| Compound | Symmetry | Case | Method | Remark | ω_max(Γ) [cm-1] |
|---|---|---|---|---|---|
| MoN2F4 | P-1 | +1.6% uniaxial strain along [100], other dimensions held | r²SCAN+rVV10 | doubtful: a control may not isolate what it is meant to, or may not be quite as described; without LO-TO splitting | 2415 |
| Hf1 Te6 Ti2 | P-31m | under biaxial strain of -3% in the (0001) plane | rVV10 | without LO-TO splitting | 238 |
| Pt1 S8 Sn3 | R-3m | - | DFT-PBEsol | without LO-TO splitting | 337 |
| In1 Mg4 Nb1 O8 | F-43m | - | DFT-r2SCAN | without LO-TO splitting | 796 |
| As1 Ca2 Rh3 | R-3m | under biaxial strain of -1% in the (0001) plane | DFT-PBEsol | without LO-TO splitting | 285 |
| C3 Hf1 Ta1 W1 | Imm2 | - | PET-OMAD-S (machine-learned potential) | without LO-TO splitting | 671 |
| Mo1 Ni3 | Pm-3n | - | EAM (force field) | without LO-TO splitting | 349 |
| Au1 Mo1 Pt1 Ta1 | Pmmm | - | PET-OMat-S (machine-learned potential) | without LO-TO splitting | 186 |